Computed values

When gaseous CuF(OH) (name: fluoro(hydroxo)copper) is calculated with G0W0@ωB97X-D3(BJ)//ωB97X-D3(BJ) (remark: not checked against measurements), the binding energy of occupied level 7 (counted from the highest, with levels of like energy grouped) is 13.6 eV, the binding energy of occupied level 8 (counted from the highest, with levels of like energy grouped) is 13.6 eV, the binding energy of occupied level 9 (counted from the highest, with levels of like energy grouped) is 13.7 eV, the binding energy of occupied level 10 (counted from the highest, with levels of like energy grouped) is 14.0 eV, the binding energy of occupied level 11 (counted from the highest, with levels of like energy grouped) is 14.6 eV and the binding energy of occupied level 12 (counted from the highest, with levels of like energy grouped) is 14.6 eV.
We ran G0W0@ωB97X-D3(BJ)//ωB97X-D3(BJ) on gaseous Mo(CO)3(NH3) (name: amminetricarbonylmolybdenum) (remark: not checked against measurements) and found that its binding energy of occupied level 7 (counted from the highest, with levels of like energy grouped) is 14.4 eV, its binding energy of occupied level 8 (counted from the highest, with levels of like energy grouped) is 14.8 eV, its binding energy of occupied level 9 (counted from the highest, with levels of like energy grouped) is 17.2 eV, its binding energy of occupied level 10 (counted from the highest, with levels of like energy grouped) is 17.7 eV, its binding energy of occupied level 11 (counted from the highest, with levels of like energy grouped) is 18.7 eV and its binding energy of occupied level 12 (counted from the highest, with levels of like energy grouped) is 29.8 eV.
When gaseous MoO2Cl2(AsH3) (name: (arsine)dichlorodioxomolybdenum) is calculated with G0W0@ωB97X-D3(BJ)//ωB97X-D3(BJ) (remark: not checked against measurements), the binding energy of occupied level 7 (counted from the highest, with levels of like energy grouped) is 12.7 eV, the binding energy of occupied level 8 (counted from the highest, with levels of like energy grouped) is 13.6 eV, the binding energy of occupied level 9 (counted from the highest, with levels of like energy grouped) is 14.1 eV, the binding energy of occupied level 10 (counted from the highest, with levels of like energy grouped) is 14.2 eV, the binding energy of occupied level 11 (counted from the highest, with levels of like energy grouped) is 14.3 eV and the binding energy of occupied level 12 (counted from the highest, with levels of like energy grouped) is 14.4 eV.
When gaseous Pt(CO)2 (name: dicarbonylplatinum) is calculated with G0W0@ωB97X-D3(BJ)//ωB97X-D3(BJ) (remark: not checked against measurements), the binding energy of occupied level 7 (counted from the highest, with levels of like energy grouped) is 19.6 eV, the binding energy of occupied level 8 (counted from the highest, with levels of like energy grouped) is 20.1 eV and the binding energy of occupied level 9 (counted from the highest, with levels of like energy grouped) is 35.8 eV.
When gaseous AlMe(SiH3) (name: methyl(silyl)aluminium) is calculated with G0W0@ωB97X-D3(BJ)//ωB97X-D3(BJ) (remark: not checked against measurements), the binding energy of occupied level 7 (counted from the highest, with levels of like energy grouped) is 14.1 eV, the binding energy of occupied level 8 (counted from the highest, with levels of like energy grouped) is 17.6 eV and the binding energy of occupied level 9 (counted from the highest, with levels of like energy grouped) is 22.1 eV.
When gaseous Ir(Me-amd)(C2H4) (name: (N,N'-dimethylacetamidinato)(ethylene)iridium) is calculated with G0W0@ωB97X-D3(BJ)//ωB97X-D3(BJ) (remark: not checked against measurements), the binding energy of occupied level 7 (counted from the highest, with levels of like energy grouped) is 11.3 eV, the binding energy of occupied level 8 (counted from the highest, with levels of like energy grouped) is 11.9 eV, the binding energy of occupied level 9 (counted from the highest, with levels of like energy grouped) is 12.1 eV, the binding energy of occupied level 10 (counted from the highest, with levels of like energy grouped) is 12.1 eV, the binding energy of occupied level 11 (counted from the highest, with levels of like energy grouped) is 13.7 eV and the binding energy of occupied level 12 (counted from the highest, with levels of like energy grouped) is 14.3 eV.
When gaseous TaCl3(OEt) (name: trichloro(ethoxo)tantalum) is calculated with G0W0@ωB97X-D3(BJ)//ωB97X-D3(BJ) (remark: not checked against measurements), the binding energy of occupied level 7 (counted from the highest, with levels of like energy grouped) is 12.6 eV, the binding energy of occupied level 8 (counted from the highest, with levels of like energy grouped) is 12.6 eV, the binding energy of occupied level 9 (counted from the highest, with levels of like energy grouped) is 13.0 eV, the binding energy of occupied level 10 (counted from the highest, with levels of like energy grouped) is 13.2 eV, the binding energy of occupied level 11 (counted from the highest, with levels of like energy grouped) is 13.8 eV and the binding energy of occupied level 12 (counted from the highest, with levels of like energy grouped) is 14.3 eV.
We ran G0W0@ωB97X-D3(BJ)//ωB97X-D3(BJ) on gaseous FeF2(CO)3 (name: tricarbonyldifluoroiron) (remark: not checked against measurements) and found that its binding energy of occupied level 7 (counted from the highest, with levels of like energy grouped) is 12.3 eV, its binding energy of occupied level 8 (counted from the highest, with levels of like energy grouped) is 12.6 eV, its binding energy of occupied level 9 (counted from the highest, with levels of like energy grouped) is 12.9 eV, its binding energy of occupied level 10 (counted from the highest, with levels of like energy grouped) is 13.2 eV, its binding energy of occupied level 11 (counted from the highest, with levels of like energy grouped) is 13.3 eV and its binding energy of occupied level 12 (counted from the highest, with levels of like energy grouped) is 13.9 eV.
When gaseous GeH2(NMe2) (name: (dimethylamido)dihydridogermanium) is calculated with G0W0@ωB97X-D3(BJ)//ωB97X-D3(BJ) (remark: not checked against measurements), the binding energy of occupied level 7 (counted from the highest, with levels of like energy grouped) is 13.4 eV, the binding energy of occupied level 8 (counted from the highest, with levels of like energy grouped) is 14.1 eV, the binding energy of occupied level 9 (counted from the highest, with levels of like energy grouped) is 15.3 eV, the binding energy of occupied level 10 (counted from the highest, with levels of like energy grouped) is 15.5 eV, the binding energy of occupied level 11 (counted from the highest, with levels of like energy grouped) is 15.7 eV and the binding energy of occupied level 12 (counted from the highest, with levels of like energy grouped) is 17.5 eV.
We ran G0W0@ωB97X-D3(BJ)//ωB97X-D3(BJ) on gaseous RhCl2(OH) (name: dichloro(hydroxo)rhodium) (remark: not checked against measurements; a ground state's spin is unsure) and found that its binding energy of occupied level 7 (counted from the highest, with levels of like energy grouped) is 13.5 eV, its binding energy of occupied level 8 (counted from the highest, with levels of like energy grouped) is 13.7 eV, its binding energy of occupied level 9 (counted from the highest, with levels of like energy grouped) is 14.4 eV, its binding energy of occupied level 10 (counted from the highest, with levels of like energy grouped) is 14.6 eV, its binding energy of occupied level 11 (counted from the highest, with levels of like energy grouped) is 18.1 eV and its binding energy of occupied level 12 (counted from the highest, with levels of like energy grouped) is 24.9 eV.
When gaseous As(NH2)3 (name: triaminoarsine) is calculated with G0W0@ωB97X-D3(BJ)//ωB97X-D3(BJ), the binding energy of occupied level 7 (counted from the highest, with levels of like energy grouped) is 16.2 eV, the binding energy of occupied level 8 (counted from the highest, with levels of like energy grouped) is 16.7 eV and the binding energy of occupied level 9 (counted from the highest, with levels of like energy grouped) is 19.2 eV.
When gaseous In(OAc)2 (name: bis(acetato)indium) is calculated with G0W0@ωB97X-D3(BJ)//ωB97X-D3(BJ) (remark: not checked against measurements), the binding energy of occupied level 7 (counted from the highest, with levels of like energy grouped) is 13.5 eV, the binding energy of occupied level 8 (counted from the highest, with levels of like energy grouped) is 13.9 eV, the binding energy of occupied level 9 (counted from the highest, with levels of like energy grouped) is 14.5 eV, the binding energy of occupied level 10 (counted from the highest, with levels of like energy grouped) is 14.6 eV, the binding energy of occupied level 11 (counted from the highest, with levels of like energy grouped) is 16.0 eV and the binding energy of occupied level 12 (counted from the highest, with levels of like energy grouped) is 16.1 eV.